Simulation summary

LDA gives Ga₉TeSe₅S₃ (P31m) (close pair) (remark: doubtful: it includes the strain energy of another functional's geometry) an interaction energy of the pair (negative for attraction) of 0.126 eV.
PBEsol gives Al₃Ga₆As₅TeSb₃ (P31m) (middle pair) an interaction energy of the pair (negative for attraction) of -0.041 eV.
HISS predicts that Al₂Mo₂B₇C (P1) (middle pair) (remark: doubtful: it includes the strain energy of another functional's geometry) has an interaction energy of the pair (negative for attraction) of -0.067 eV.
r2SCAN predicts that Sn₂Au₉W (R3) (far pair) (remark: doubtful) has an interaction energy of the pair (negative for attraction) of -0.417 eV.
vdW-DF gives Pb₄Mg₂Se₅I (P3m1) (far pair) (remark: doubtful: the cells may differ in a second way, such as a distortion that only some of them made, so their differences needn't come from the stated change) an interaction energy of the pair (negative for attraction) of -0.253 eV.
optB86b-vdW predicts that Fe5AgGe2 (P-4m2) (middle pair) (remark: doubtful: it includes the strain energy of another functional's geometry) has an interaction energy of the pair (negative for attraction) of -0.341 eV.
EAM (force field) gives Pd7WAl16 (P4/mmm) (far pair) an interaction energy of the pair (negative for attraction) of -0.227 eV.
GFN1-xTB (tight binding) predicts that Ge₇SbSi₁₆ (P3̄m1) (far pair) has an interaction energy of the pair (negative for attraction) of 0.099 eV.
AM05 gives Y3CuSnSeS6 (P1) (middle pair) (remark: doubtful: it includes the strain energy of another functional's geometry) an interaction energy of the pair (negative for attraction) of -0.021 eV.
HSE06 predicts that Sr3Hf3HO8 (I4/mcm) (middle pair) (remark: doubtful: it includes the strain energy of another functional's geometry) has an interaction energy of the pair (negative for attraction) of -0.549 eV.
r2SCAN gives Hg₂Cd₄Mg₂AsTe₇ (P1) (far pair) an interaction energy of the pair (negative for attraction) of -0.049 eV.
PET-OMAD-S (machine-learned potential) predicts that a sheet of TiZrHf₃Se₉Cl (close pair) (remark: doubtful) has an interaction energy of the pair (negative for attraction) of 0.163 eV.
PET-OMat-S (machine-learned potential) gives Ni12CrGe5 (C2/m) (close pair) an interaction energy of the pair (negative for attraction) of -0.055 eV.
CHGNet 0.3.0 (machine-learned potential) gives Sn₅InGe₆Si₄ (P1) (far pair) (remark: doubtful: it relaxed to a cell whose proportions differ from the given one's by over 8%) an interaction energy of the pair (negative for attraction) of 0.128 eV.
PBE0 gives AuY₇O₁₂ (P1) (middle pair) (remark: doubtful: it includes the strain energy of another functional's geometry) an interaction energy of the pair (negative for attraction) of -1.773 eV.
PET-OMAD-S (machine-learned potential) gives CoZn₅Hf₆N₂ (Cm) (close pair) an interaction energy of the pair (negative for attraction) of 0.226 eV.
PET-MAD-S 1.6 (machine-learned potential) predicts that SnIn₇La₄Ca₂Sr₂ (R3̄m) (far pair) has an interaction energy of the pair (negative for attraction) of -0.004 eV.
PET-OMat-S (machine-learned potential) predicts that Ta4CdRh11 (Ama2) (far pair) has an interaction energy of the pair (negative for attraction) of 0.061 eV.
HSE06 predicts that ordered Sr₁.₅Ca₇.₅BiTe₈ (P1) (far pair) (remark: doubtful: it includes the strain energy of another functional's geometry) has an interaction energy of the pair (negative for attraction) of -0.604 eV.
HSE06 predicts that Nb11ReAl4 (Immm) (close pair) (remark: doubtful: it includes the strain energy of another functional's geometry) has an interaction energy of the pair (negative for attraction) of 0.015 eV.
optPBE-vdW predicts that Cd2Sn4Zn2O7N (P1) (far pair) (remark: doubtful: it includes the strain energy of another functional's geometry) has an interaction energy of the pair (negative for attraction) of 0.159 eV.
r2SCAN predicts that BaSr5TiO8 (P4/mmm) (middle pair) has an interaction energy of the pair (negative for attraction) of 0.004 eV.
PBEsol gives Zn₈BeTe₉ (Cm) (close pair) an interaction energy of the pair (negative for attraction) of -0.004 eV.
HSE06 gives InZn₁₁Ru₂ (C2) (far pair) (remark: doubtful: it includes the strain energy of another functional's geometry) an interaction energy of the pair (negative for attraction) of -0.015 eV.